First-principles data

According to LAK on r²SCAN geometries, GaAs (F-43m) at 6.25% Tl occupancy of the Ga site (1.4×10²¹ Tl atoms per cm³) (periodic dopants in charge state q = 0, undoped lattice parameters from r2SCAN, w/o SOC) (remark: not checked against measurements) has an energy of the L valley above the CBM (undoped) of 0.276 eV and a shift of the L-point conduction band valley relative to EC after doping of 0.011 eV.
According to DD-PBE0 on HSE06 geometries, Ti at the Hf position neighboring Al at the Zr position in HZO (HfZrO₄) in Pc, monoclinic (polar orthorhombic phase, alternating Hf/Zr (001) layers, charge state 0, S = 1/2, approximately C1 symmetry) (remark: a lower, rearranged state exists) has a net spin magnetization summed over all Al sites of -0.01 electrons, a net spin magnetization summed over all Hf sites of -0.01 electrons, a net spin magnetization summed over all O sites of 1.03 electrons, a net spin magnetization summed over all Ti sites of 0.00 electrons and a net spin magnetization summed over all Zr sites of -0.01 electrons.
According to r²SCAN with HSE06 band edges + a polaron self-interaction correction, W at the Ti position in rhombohedral barium titanate in R3m, rhombohedral (under the most favourable growth conditions for the dopant, Δμ_W = 0 eV and Δμ_Ti = -3.44 eV relative to the elemental phases) (remark: not checked against measurements) has an E_form at the VBM (q = +1) of -2.91 eV.
At the r2SCAN level, a Zn atom (bonded to 4 O; 3.88 Å from the defect) at an O vacancy (charge 0; the missing O was bonded to 4 Zn; nearest metals Zn at 1.4 Å, Zn at 1.6 Å, Zn at 1.7 Å, Zn at 2.3 Å and Zn at 3.1 Å) in amorphous indium zinc oxide with an atomic In:Zn ratio of 1:2 (remark: not checked against measurements; a learned potential made the glass; with the core hole its sign may differ) shows a Zn 1s binding energy shift in the initial-state approximation, relative to the Zn mean in the pristine film of 0.22 eV and a Zn 1s BE shift (initial state only, same atom, defective minus pristine) of -0.01 eV.
According to HSE06, substitutional Co on the Mo site next to Se vacancy in freestanding 2H-MoSe₂ monolayer (remark: a charge is only barely stable; such values missed their lab check) has a charge-state transition level (-/2-) referenced to the VBM of 1.93 eV, a charge-state transition level (-/2-) under the CBM of 0.05 eV and an ε(-1/-2) vs. vacuum of -3.80 eV.
According to r²SCAN on HSE06 geometries, Na in an interstitial position neighboring N at the O position in alpha-quartz silica (charge -1, spin 1/2, about C1 symmetry, nucleus: N with 2 Si at 1.62 to 1.63 Å and 1 Na at 2.28 Å, part of the defect, 4.49 Å from the atom with the most spin) (remark: this charge is never the stable one; in a test radical the isotropic part was over 25% off the all-electron value) has an a_iso(¹⁴N) of 1.06 MHz and an axial part b of the ¹⁴N hyperfine interaction (A∥ = a_iso + 2b) of 0.23 MHz.
At the DD-r²SCAN level, interstitial N neighboring Y at the Al position in w-aluminum nitride (minimum-energy configuration at every charge state) (remark: not checked against measurements) shows a trace of the relaxation volume tensor for q = -1, EF at the VBM of 22.2 Å³, a trace of the relaxation volume tensor for q = -1, EF at the CBM of 15.2 Å³, a strain derivative of the defect formation energy, dE_f/dε, for biaxial tension in the (001) plane, q = -1, EF at the VBM of -760 meV/%, a minimum ∂E_form/∂ε over orientations, uniaxial tension along [100] with lateral relaxation, charge state -1, Fermi level at Ev of -271 meV/% and a formation energy change per unit tensile strain under [100] uniaxial stress, highest value over orientations, q = -1, EF at the valence band maximum of -269 meV/%.
At the r²SCAN on HSE06 geometries level, Zr at the Hf position neighboring In at the Hf position in monoclinic hafnium oxide in P2₁/c, monoclinic (charge +1, spin 1, about C1 symmetry, nucleus: Zr with 7 O at 2.04 to 2.22 Å, part of the defect, 2.15 Å from the atom with the most spin) shows a ∫(ρ↑ − ρ↓) dV over the atom's Voronoi cell of -0.018 electrons.